DFT results

A Cl atom (bonded to Hf) of intact adsorbed HfCl4 on clean (001)-oriented monoclinic HfO$_2$ surface (coverage 0.95 per nm²) was studied in r2SCAN+rVV10 (remark: the surface is metastable, as it has a lower form; partly dissociated, with a bond stretched by over 18%; a bond of the surface opens), where its d_Cl-Hf equals 2.35 Å and its height above the topmost non-hydrogen atom of the adsorbate-free surface equals 3.7 Å.